Crystal; Space group; System; Method; Remark; Result
a-Si3N4 surface bearing 4.3 NH2 groups and 4.3 NH groups per nm²; -; (diisopropylamino)silane adsorbed, simulation cell cross-section 1.16 nm²; transition-state theory on r2SCAN+rVV10; "not checked against measurements; one patch of a glass that a learned potential made; the slab has a lower form"; "activation energy for molecular desorption from the Arrhenius equation at 250 °C 0.57 eV; log10(A_des / s⁻¹) for molecular desorption at 250 °C 17.8; base-10 logarithm of the rate constant for desorption of the intact molecule in s⁻¹ at 150 °C 11.0; base-10 logarithm of the rate constant for desorption of the intact molecule in s⁻¹ at 250 °C 12.3"
elementary step SiH3* + * → SiH2* + H* on Mo3Si(110) with Si termination; -; -; harmonic transition-state theory on optB88-vdW//rev-vdW-DF2; the same calculation in rev-vdW-DF2 missed its lab check on barriers; "log10(k_1/s⁻¹), forward step, T = 200 °C 11.8; log10(k_1/s⁻¹), forward step, T = 300 °C 12.0; log10(k_1/s⁻¹), forward step, T = 400 °C 12.2"
lone tantalum adatom on suspended monolayer 1H-MoS2 with a molybdenum monovacancy; -; -; RPBE on r2SCAN+rVV10 geometries; the same calculation in r2SCAN+rVV10 missed its lab check; "binding energy at the global-minimum site with respect to the free atom, positive if bound 14.60 eV; energy at the most stable site relative to an adatom on the pristine sheet -12.29 eV"
ZnO; -; hafnium-on-zinc substitution, charge +2, atom: O with 1 Hf at 1.97 Å and 3 Zn at 2.08 Å, 2.0 Å from the defect; r2SCAN meta-GGA; -; "QTAIM atomic charge of O in the ground state -1.28 e; change in O Bader charge relative to the perfect crystal -0.01 e"
dissociative ionization of gas-phase SiHCl by electron impact to give SiCl⁺ + H + 2e⁻; -; -; PBE0-D3(BJ)//ωB97X-D3(BJ); not checked against measurements; thermochemical onset at 0 K 10.39 eV
a-HfO2 with an OH site density of 6.7 sites/nm²; -; reaction SiPh(OMe)3 → SiPh(OMe)2* + OMe* (SiPh(OMe)3 = trimethoxy(phenyl)silane), simulation cell cross-section 1.19 nm²; optB88-vdW//r2SCAN+rVV10; "r2SCAN+rVV10 missed its lab check on barriers; a lower path may exist; a proton moves first, over the path's highest saddle; one patch of a glass that a learned potential made; other bonds change too"; transition-state energy (relative to the separated reactants, after a proton's move) -1.61 eV
SiI4 on the mixed cobalt/silicon-terminated CoSi (100) surface; -; -; optB88-vdW//rev-vdW-DF2; "the same calculation in rev-vdW-DF2 missed its lab check on binding energies; an adsorbate has partly split"; "harmonic Gibbs free energy of adsorption at 10 Pa and 200 °C -2.18 eV; harmonic Gibbs free energy of adsorption at 10 Pa and 300 °C -1.92 eV; harmonic Gibbs free energy of adsorption at 10 Pa and 400 °C -1.67 eV"
cubic RuSi; Pm-3m; hop of a host Si atom into an adjacent Si vacancy, 2.91 Å hop along (1, 0, 0) in fractional coordinates; r2SCAN + a wind-force scattering model; "this method missed its lab check; the calculated sign isn't robust; its sign is often wrong in transition metals"; wind effective charge–resistivity product K for current along the hop direction (negative if the atom is pushed with the electrons) -2 μΩ cm
splitting of surface-bound CH3NH2 into surface-bound CH3 and NH2 on the Si-terminated (210) face of HfSi (b shortest, a longest); -; -; harmonic transition-state theory on rev-vdW-DF2; this method missed its lab check on barriers; "log10(k_1/s⁻¹), forward step, T = 200 °C -8.4; log10(k_1/s⁻¹), forward step, T = 300 °C -4.7; log10(k_1/s⁻¹), forward step, T = 400 °C -2.1; log10(k_rev/s⁻¹) at 300 °C, per site at unit coverages -4.1; reactive sticking coefficient at 300 °C (log10) -8.8"
HfZrO4; P-1; Br on O's site, an ordered alloy, on the 2i site with 1 Hf + 2 Zr + 1 O neighbours at a mean 2.20 Å; DD-RSH-CAM; "a lower state may be missing; the carriers may be the host's own; a charge may not be stable; a further charge may be stable; this method missed its lab check"; lowest stable net charge -1 e
rutile-structured TiO2 with Ti-site co-substitution of 2 Y and 1 W per 8-f.u. supercell; -; Imm2 symmetry, lowest in energy of the configurations tested, zero-stress cell, axes as in ideal rutile (a ≤ b), single domain at constant strain and 0 K; DFT (PBEsol); "the same calculation in r2SCAN+rVV10 missed its lab check; the cell is polar, so this may be a frozen ferroelectric's response; undoped rutile TiO2 comes out much too soft"; "smallest eigenvalue of the static dielectric tensor 19.3; second-largest eigenvalue of the total (electronic + ionic) dielectric tensor 41.7; maximum static dielectric eigenvalue ε_max 96.5"
one In atom on free-standing monolayer h-BN with a Stone-Wales defect; -; where it lands from above, in a periodic sheet of 72 atoms; r2SCAN+rVV10; the atom heals the defect; "highest occupied level relative to vacuum on the atom side -2.97 eV; LUMO energy relative to the vacuum level on the atom's side -2.40 eV"
SiI on the Si-terminated (110) surface of Mo5Si3; -; -; r2SCAN+rVV10//rev-vdW-DF2; the same calculation in rev-vdW-DF2 missed its lab check; formation energy relative to SiH4(g), HI(g) and H2(g) -1.60 eV
OH⁻-mediated Hf–O bond scission in the HfO2 model cluster Hf(OH)3-OHf(OH)3 in water; -; 2 extra explicit H2O, [etchant] = 1 M, hydrolysis pathway; B3LYP-D4/C-PCM; "this method missed its lab check; the metal has fewer neighbors than in many solids, so may react far more easily than its film; the metal may hold too few waters; ωB97M-V's barriers on metals are below measured ones; forms with a further bridge, which can be much lower, were left out"; Gibbs free energy increase at 25 °C between the two points that define the ωB97M-V barrier 47.1 kJ/mol
gaseous PtCl2(CO)2⁻; -; doublet, anion of: dicarbonyldichloroplatinum; ωB97X-D3(BJ); -; "energy of zero-point vibrations 0.469 eV; lowest harmonic vibrational frequency 51 cm^-1; maximum harmonic vibrational wavenumber 2147 cm^-1"
gaseous CoF2; -; name: cobalt difluoride; ωB97X-D3(BJ); -; "distance from the cobalt centre to a ligand fluorine atom 1.741 Å; angle F-Co-F 180 deg"
wurtzite GaN with In replacing Ga at the 180° domain wall on (21-30); -; IDB* inversion domain boundary, kinks every 2½ unit cells, wall step by motion of these kinks, defect charge 0, 1 defect per 87 Å² of wall; HSE06 on r2SCAN+rVV10 geometries; not checked against measurements; "defect–domain-wall binding energy (positive = attractive) 0.017 eV; energy difference between the two domains (absolute value) 0.000 eV"
α-cristobalite SiO2(101) surface with 4.9 single silanol groups per nm²; -; "band of the N-N stretch of NH2 bonded to Hf and N (mixed with the wag of NH2 bonded to Hf and N; one mode per cell) at the reacting site after the step O-HfCl3* + N2H4 → O-HfCl2(NHNH2)* + HCl (earlier: HfCl4 binds at O-H and loses Cl as HCl), supercell cross-section 1.6 nm²"; DFT (PBEsol); "not checked against measurements; the product may have lower forms"; infrared band strength per cell for out-of-plane polarisation 0.2 km/mol
H-terminated GaN(0001); -; reaction InCH3(g) → InCH3* (adsorption of a growth species), H adatoms at 0.75 per surface atom, 1.05 nm² cell; r2SCAN+rVV10; not checked against measurements; energy change on adsorption ΔE -2.35 eV
F on O's site in amorphous In-Ga-Zn oxide (In:Ga:Zn = 3:1:2); -; charge +1, as a fluoride ion, with F bonded to In at 2.16 Å, In at 2.32 Å, In at 2.36 Å, In at 2.47 Å; r2SCAN meta-GGA; a learned potential made the glass; "largest harmonic vibrational wavenumber with only the defect atoms free to move 386 cm^-1; net atomic charge of that F from Bader analysis -0.81 e"
M-phase (P21/c) ZrO2 (010) film with 6 layers of metal ions and vacuum on both sides; -; 2 HCl(ads) per side per cell, cell area 27 Å²; one-shot HSE06 on r2SCAN+rVV10 orbitals and geometries; "not checked against measurements; sensitive to the arrangement of H; the k-mesh can miss a band edge"; average bulk-based EA of the two surfaces 3.95 eV
Si-doped Σ5 (310)[001] symmetric tilt grain boundary in fcc Rh; -; replacing Rh, 4.38 solute atoms per nm²; r2SCAN + Landauer transport; "this method missed its lab check on pure metals' clean boundaries; may not be converged"; "segregation-induced change in GB specific resistance 0.101 fΩ m²; areal resistance 0.626 fΩ m²; mean electron reflectivity 59.7 %; specific Landauer conductance (per unit area) 0.9534 ×10¹⁵ S/m²"
van der Waals stack of two oppositely oriented HfS2 monolayers in the AbC AcB arrangement; -; site letters run upward through the stack, cations lowercase and anions uppercase; DFT-LDA; not checked against measurements; "VBM energy with the top-side vacuum level set to zero -6.322 eV; CBM energy referenced to the top-surface vacuum level -5.448 eV"
unpassivated (100) surface of germanium with p(2×2)-ordered asymmetric dimers; -; etch step PF3(g) → F (on 1 Ge) + PF2 (on 1 Ge) (PF3 breaking its P-F bond), supercell cross-section 1.28 nm²; r2SCAN+rVV10; its k-points omit Γ, so the gap may be too wide; "slab HOMO energy vs. vacuum before the reaction step -4.99 eV; slab LUMO energy vs. vacuum before the reaction step -4.58 eV"
NF3 on clean Ti(0001); -; molecular adsorption, coverage 0.84 nm⁻²; r2SCAN+rVV10; "the slab's magnetism is unchecked; the slab's magnetism is probably much exaggerated; at best metastable, as a reacted form is lower in r2SCAN+rVV10"; "length of the shortest adsorbate-to-surface N-Ti bond 2.43 Å; largest change in d(F–N) from the free to the adsorbed molecule 0.007 Å"
the intermediate in the aqueous oxidation of the Si-Si bond of Si(OH)3-SiH3 (a cluster model of silicon) by HO2⁻; -; "2 further explicit waters, etchant at 1 mol/L, multistep oxidation; at this point: adduct"; B3LYP-D4/C-PCM; -; Si–Si_LG distance (LG: leaving group) 2.376 Å
MoCl5 adsorbed on Mo(110) with a precoverage of 10.7 NH nm⁻²; -; cell cross-section 1.12 nm^2; RPBE//rev-vdW-DF2; "the same calculation in rev-vdW-DF2 missed its lab check on clean surfaces; the layer rearranges into a higher form than its reference, and a lower one may exist; an adsorbed state may be short-lived"; adsorption energy ΔE_ads (exothermic negative) -0.81 eV
gaseous CoH2Cl; -; name: chlorodihydridocobalt; B2GP-PLYP-D3(BJ)//ωB97X-D3(BJ); "not checked against measurements; a ground state's spin is unsure; a species has a lower, rearranged form; spin-contaminated"; vertical electron affinity EA_v 1.50 eV
amorphous SiO2 film on a β-Ga2O3(010) substrate; -; "Si atom (bonded to 4 O at 1.57 to 1.65 Å; 0.5 Å into the amorphous SiO2 from the interface) in a stack"; PBEsol ΔSCF on HSE06 geometries; "atoms' shifts narrowly missed their lab check; one small model of the interface; the frozen core made Si's shifts 12% too large in test molecules"; "Si 2p core-level shift with respect to the mean binding energy in the a-SiO2 interior 0.14 eV; initial-state Si 2p core-level shift with respect to the average line position inside the a-SiO2 0.54 eV; final-state term of ΔE_B(Si 2p) relative to the mean line inside the a-SiO2 -0.40 eV"
delta′-Al3Li; Pm-3m; -; HSE06 hybrid DFT; not checked against measurements; "Fermi surface area (both spin channels included) 37.0 Å⁻²; Fermi velocity averaged over the Fermi surface 14.1 ×10⁵ m/s; Fermi-level DOS per atom 0.273 states/(eV atom)"
4H-SiC; P63mc; interstitial B, 4H polytype, charge +1, C3v symmetry, local vibrational mode: the 2nd highest of 2, mostly of atoms other than the defect's B, in a phonon gap; r2SCAN meta-GGA; its lab check passed, but had no case like this; harmonic vibrational wavenumber 661 cm^-1
polar orthorhombic (Pca21) Hf0.5Zr0.5O2 with Sr on 3.12% of the cation sites and compensating vacancies on 1.56% of the O sites; -; (001) film at -3% biaxial strain, one quasi-random Zr16Hf15SrO63 cell, single domain, axis 1 the long one and 3 along the polarization as counted from fluorite; r2SCAN+rVV10; "not checked against measurements; functionals disagree widely"; d33,f along the film normal -1.71 pm/V